First-principles data

## Chevrel-phase UMo6S8
DFT-r2SCAN results
resistivity times mean free path along worst axis: 89.5 ×10⁻¹⁶ Ω m²
spin polarisation of current: 67 %